First-principles data

Calculations on Y on Hf's site next to interstitial H in HfZrO4 in Pc (polar orthorhombic phase, Hf and Zr in alternate (001) planes, charge -2) with r²SCAN (remark: such values missed their lab check) yield an O 1s binding energy shift relative to defect-free bulk in the initial-state approximation (single atom 1.9 Å from the defect centre) of -0.40 eV, an O 1s binding energy shift relative to defect-free bulk in the initial-state approximation (single atom 2.0 Å from the defect centre) of -0.50 eV, an O 1s binding energy shift relative to defect-free bulk in the initial-state approximation (single atom 2.3 Å from the defect centre) of -0.38 eV, an O 1s binding energy shift relative to defect-free bulk in the initial-state approximation (single atom 2.5 Å from the defect centre) of -0.05 eV, an O 1s binding energy shift relative to defect-free bulk in the initial-state approximation (single atom 2.8 Å from the defect centre) of -0.46 eV and an O 1s binding energy shift relative to defect-free bulk in the initial-state approximation (single atom 3.1 Å from the defect centre) of -0.16 eV.
With r²SCAN, we obtain for Hf on Zr's site next to interstitial O in monoclinic ZrO2 in P21/c (charge -2) (remark: such values missed their lab check) an O 1s binding energy shift relative to defect-free bulk in the initial-state approximation (single atom 3.1 Å from the defect centre) of -0.43 eV, an O 1s binding energy shift relative to defect-free bulk in the initial-state approximation (single atom 3.2 Å from the defect centre) of -0.53 eV, an O 1s binding energy shift relative to defect-free bulk in the initial-state approximation (single atom 3.3 Å from the defect centre) of -0.36 eV, an O 1s binding energy shift relative to defect-free bulk in the initial-state approximation (single atom 3.5 Å from the defect centre) of -0.25 eV, an O 1s binding energy shift relative to defect-free bulk in the initial-state approximation (single atom 3.6 Å from the defect centre) of -0.17 eV and an O 1s binding energy shift relative to defect-free bulk in the initial-state approximation (single atom 3.7 Å from the defect centre) of -0.55 eV.
With r²SCAN, we obtain for substitutional gallium on the indium site neighboring substitutional tungsten on the indium site in bixbyite indium sesquioxide (net charge +3, at the In lattice position having 6 O atoms 2.13 to 2.23 Å away) (remark: such values missed their lab check) an O 1s binding energy shift relative to defect-free bulk in the initial-state approximation (single atom 1.1 Å from the defect centre) of 1.49 eV, an O 1s binding energy shift relative to defect-free bulk in the initial-state approximation (single atom 1.5 Å from the defect centre) of 1.96 eV, an O 1s binding energy shift relative to defect-free bulk in the initial-state approximation (single atom 2.4 Å from the defect centre) of 1.16 eV, an O 1s binding energy shift relative to defect-free bulk in the initial-state approximation (single atom 2.6 Å from the defect centre) of 1.14 eV, an initial-state O 1s core-level binding-energy shift relative to the perfect crystal (single atom 2.8 Å from the defect center, lower value of the 2 inequivalent sites at that distance) of 1.48 eV and an initial-state O 1s core-level binding energy shift relative to the pristine crystal for an atom 2.8 Å from the defect center (higher value of 2 inequivalent site types at that distance) of 2.02 eV.
With r²SCAN, we obtain for substitutional hafnium on the lanthanum site neighboring a vacancy on the oxygen sublattice in hexagonal lanthanum(III) oxide (defect charge +1, at the O position coordinated by 6 lanthanum atoms at 2.73 Å) (remark: such values missed their lab check) an O 1s binding energy shift relative to defect-free bulk in the initial-state approximation (single atom 2.1 Å from the defect centre) of 0.38 eV, an O 1s binding energy shift relative to defect-free bulk in the initial-state approximation (single atom 2.2 Å from the defect centre) of 0.43 eV, an O 1s binding energy shift relative to defect-free bulk in the initial-state approximation (single atom 2.5 Å from the defect centre) of 0.25 eV, an O 1s binding energy shift relative to defect-free bulk in the initial-state approximation (single atom 3.2 Å from the defect centre) of 0.30 eV, an O 1s binding energy shift relative to defect-free bulk in the initial-state approximation (single atom 3.3 Å from the defect centre) of 0.01 eV and an initial-state O 1s core-level binding-energy shift relative to the perfect crystal (single atom 3.4 Å from the defect center, lower value of the 2 inequivalent sites at that distance) of -0.04 eV.
Calculations on substitutional bismuth on the yttrium site in cubic yttrium(III) oxide (defect charge +2, at the Y position coordinated by 6 oxygen atoms at 2.28 Å) with r²SCAN (remark: such values missed their lab check) yield an O 1s binding-energy shift from the defect-free crystal in the initial-state approximation (average of 6 atoms 2.1 Å from the defect center) of 1.55 eV.
Calculations on a vacancy on the oxygen sublattice neighboring hydrogen in an interstitial position in zirconium orthosilicate in I41/amd, #141 (charge state -3) with r²SCAN (remark: such values missed their lab check) yield an initial-state O 1s core-level binding energy shift relative to the pristine crystal for an atom 4.3 Å from the defect center (higher value of 2 inequivalent site types at that distance) of -1.49 eV.
Calculations on substitutional aluminum on the hafnium site neighboring copper in an interstitial position in monoclinic hafnium dioxide (charge state -2) with r²SCAN (remark: such values missed their lab check) yield an O 1s binding energy shift relative to defect-free bulk in the initial-state approximation (single atom 1.5 Å from the defect centre) of -0.37 eV, an O 1s binding energy shift relative to defect-free bulk in the initial-state approximation (single atom 1.8 Å from the defect centre) of -0.29 eV, an O 1s binding energy shift relative to defect-free bulk in the initial-state approximation (single atom 2.2 Å from the defect centre) of -0.45 eV, an O 1s binding energy shift relative to defect-free bulk in the initial-state approximation (single atom 2.3 Å from the defect centre) of -0.53 eV, an initial-state O 1s core-level binding-energy shift relative to the perfect crystal (single atom 3.0 Å from the defect center, lower value of the 2 inequivalent sites at that distance) of -0.49 eV and an initial-state O 1s core-level binding energy shift relative to the pristine crystal for an atom 3.0 Å from the defect center (higher value of 2 inequivalent site types at that distance) of -0.28 eV.
With r²SCAN, we obtain for substitutional fluorine on the oxygen site neighboring substitutional lithium on the gallium site in monoclinic gallia (-1 charge state, on the oxygen site coordinated by 3 Ga at 1.84 to 1.94 Å and the gallium site coordinated by 4 O at 1.84 to 1.87 Å) (remark: such values missed their lab check) an O 1s binding-energy shift from the defect-free crystal in the initial-state approximation (average of 2 atoms 2.3 Å from the defect center) of -1.75 eV, an O 1s binding energy shift relative to defect-free bulk in the initial-state approximation (single atom 2.5 Å from the defect centre) of -1.42 eV, an O 1s binding-energy shift from the defect-free crystal in the initial-state approximation (average of 2 atoms 3.1 Å from the defect center) of -0.13 eV, an O 1s binding-energy shift from the defect-free crystal in the initial-state approximation (average of 2 atoms 3.2 Å from the defect center) of -0.29 eV, an O 1s binding energy shift relative to defect-free bulk in the initial-state approximation (single atom 3.5 Å from the defect centre) of -0.04 eV and an O 1s binding-energy shift from the defect-free crystal in the initial-state approximation (average of 2 atoms 3.6 Å from the defect center) of -0.12 eV.
Calculations on substitutional fluorine on the oxygen site neighboring substitutional sodium on the magnesium site in rock-salt magnesia (charge state 0) with r²SCAN (remark: such values missed their lab check) yield an O 1s binding-energy shift from the defect-free crystal in the initial-state approximation (average of 4 atoms 2.5 Å from the defect center) of -0.40 eV, an O 1s binding energy shift relative to defect-free bulk in the initial-state approximation (single atom 3.3 Å from the defect centre) of -0.52 eV and an O 1s binding-energy shift from the defect-free crystal in the initial-state approximation (average of 4 atoms 3.7 Å from the defect center) of 0.15 eV.
Calculations on substitutional nitrogen on the oxygen site neighboring substitutional phosphorus on the silicon site in hafnium orthosilicate in I41/amd, #141 (charge state 0) with r²SCAN (remark: such values missed their lab check) yield an O 1s binding-energy shift from the defect-free crystal in the initial-state approximation (average of 2 atoms 3.7 Å from the defect center) of -0.07 eV and an O 1s binding energy shift relative to defect-free bulk in the initial-state approximation (single atom 4.8 Å from the defect centre) of -0.17 eV.
Calculations on substitutional magnesium on the titanium site neighboring hydrogen in an interstitial position in tetragonal strontium titanium oxide in I4/mcm, #140 (charge state -1) with r²SCAN (remark: such values missed their lab check) yield an O 1s binding-energy shift from the defect-free crystal in the initial-state approximation (average of 2 atoms 3.7 Å from the defect center) of 0.02 eV.
With r²SCAN, we obtain for substitutional sodium on the tin site in romarchite (stannous oxide) (charge state -1) (remark: such values missed their lab check) an O 1s binding-energy shift from the defect-free crystal in the initial-state approximation (average of 4 atoms 2.3 Å from the defect center) of -0.67 eV.
With r²SCAN, we obtain for substitutional magnesium on the aluminum site neighboring substitutional yttrium on the aluminum site in sapphire (aluminium oxide) (charge state -1) (remark: such values missed their lab check) an O 1s binding-energy shift from the defect-free crystal in the initial-state approximation (average of 2 atoms 1.5 Å from the defect center) of -1.24 eV, an O 1s binding energy shift relative to defect-free bulk in the initial-state approximation (single atom 2.2 Å from the defect centre) of -0.74 eV, an O 1s binding energy shift relative to defect-free bulk in the initial-state approximation (single atom 2.5 Å from the defect centre) of -0.66 eV, an O 1s binding energy shift relative to defect-free bulk in the initial-state approximation (single atom 2.6 Å from the defect centre) of -0.99 eV, an O 1s binding energy shift relative to defect-free bulk in the initial-state approximation (single atom 2.7 Å from the defect centre) of -0.63 eV and an O 1s binding energy shift relative to defect-free bulk in the initial-state approximation (single atom 3.0 Å from the defect centre) of -1.07 eV.